DFT results

| formula | symmetry | system | theory | remark | result |
|---|---|---|---|---|---|
| Fe2CoPt | P-6m2, #187 | aluminum dopant on a platinum site, doped with 25% aluminum | DFT-PBEsol | - | DOS near EF (about ±0.4 eV) 1.175 states/eV per atom; degree of spin polarisation around EF -40.57 %; net μ_spin per cell 27.25 Bohr magnetons; maximum local spin moment 2.538 Bohr magnetons |
| LaPdAg2In4 | R-3m, #166 | (10-10) face, 6.7 Å thick film | DFT-PBEsol | - | DOS near EF (about ±0.2 eV) 0.581 states/eV per atom |
| Li2MgZnN2 | R3m, #160 | - | r²SCAN+D4 | - | cell volume per atom 10 A^3/atom |
| Y2RuIn3 | P6_3/mmc, #194 | - | PET-MAD-S 1.6 (machine-learned potential) | without LO-TO splitting | top zone-centre optical mode 232 cm-1 |
| lapieite (CuNiSbS3) | - | (001) face, 12.1 Å thick film | DFT (LDA) | - | electron affinity χ 4.6 eV |
| HfZr3VN5 | I4mm, #107 | - | DFT-r2SCAN | not the ground state | cell volume per atom 12 A^3/atom |
| Ag3Al5 | P1, #1 | neutral aluminum vacancy (site 5 of 5), 32 atoms/cell | r²SCAN-L | - | DOS near EF (about ±0.4 eV) 0.336 states/eV per atom |
| MnCoB2 | Pmc2_1, #26 | - | PBEsol+DMFT | - | long-time d-shell moment in the paramagnet (maximum over sites) 1.090 Bohr magnetons; maximum short-time (τ = 0) d-shell moment 2.176 Bohr magnetons; effective mass enhancement 2.039 |
| V2RhPd2 | I4/mmm, #139 | - | DFT-r2SCAN | - | lattice constant a 2.706 Å; unit cell dimension c 18.95 Å; crystal density 9.995 g/cm^3; average nearest-neighbour interatomic distance 2.649 Å; shortest interatomic distance d_min 2.631 Å |
| YF3 | P-3c1 | neutral Li interstitial, 24-atom cell, F-rich | optPBE-vdW | - | defect formation enthalpy ΔHf 2.2 eV |
| Fe5Sb4 | I4/m | - | PBEsol+DMFT | - | long-time d-shell moment in the paramagnet (maximum over sites) 1.722 Bohr magnetons; maximum short-time (τ = 0) d-shell moment 2.272 Bohr magnetons |
| ZrIrSn | P-62c, #190 | aluminum dopant on a tin site, substituted fraction x = 1/12 | DFT-r2SCAN | - | lattice constant a 7.332 Å; unit cell dimension c 7.357 Å; average nearest-neighbor distance at the 4-coordinate dopant site 2.611 Å; atomic volume change ΔΩ/Ω0 -0.766 % |